DFT results

With HSE06 hybrid DFT, we obtain for AlBN2 in R3m (at 1.5 GPa) a calculated minimum direct band gap of 5.467 eV. Calculations on IrRhZnSn in F-43m with PET-MAD-S 1.6 (machine-learned potential) yield a mean atomic volume of 15.0 Å^3/atom. Calculations on FeCoNi2 in P4/mmm with HSE06 hybrid DFT yield a magnetic moment of 1.61 Bohr magnetons per atom. With r2SCAN meta-GGA, we obtain for Sr2PtAu in P4/mmm a ρ_ph(300 K) in the ab plane of 13.29 μΩ cm, a phonon-limited electrical resistivity ρ_c at 300 K of 14.46 μΩ cm, a λ_e-ph of 0.274 and an electron mean free path λ (300 K) of 12.69 nm. Calculations on TlGaCl5F in P1 with rev-vdW-DF2 (remark: doubtful: it includes the strain energy of another functional's geometry) yield a formation energy referenced to the R-3 phases of TlGaF6 and TlGaCl6 of 24.41 meV per atom. Calculations on cobalt monoboride in Cmcm with r2SCAN meta-GGA yield a λ_e-ph of 0.183 and an electron mean free path λ (300 K) of 10.91 nm. Calculations on AlSF in P4/nmm with r2SCAN meta-GGA yield a volumetric mass density of 3.129 g/cm³, a mean NN distance of 2.260 Å, a lattice constant a of 3.209 Å, a cell parameter along the c axis of 8.042 Å and a mean distance between the aluminum site and the 4 closest atoms of 2.146 Å. Calculations on HfTiIr4Zn2 in P4/mmm with optB88-vdW (remark: doubtful: it includes the strain energy of another functional's geometry) yield a ΔH_f of -0.70 eV atom⁻¹.